First-principles data

A Si atom (bonded to 4 Si at 2.39 to 2.56 Å; 1.4 Å from the defect's centre; 1.0 Å into the Si from the interface) at an O vacancy (charge 0; 0.2 Å into the amorphous SiO2 from the interface) in a stack of SiO2 on Si(001) (model 2) was studied in PBEsol ΔSCF on HSE06 geometries (remark: atoms' shifts narrowly missed their lab check; one small model of the interface; the frozen core made Si's shifts 12% too large in test molecules), where its change in the same atom's Si 2p binding energy on introducing the defect equals -0.63 eV, its Si 2p chemical shift due to initial-state effects, relative to the same atom in the defect-free system equals -0.35 eV and its final-state contribution to the Si 2p core-level shift relative to the same atom without the defect equals -0.28 eV.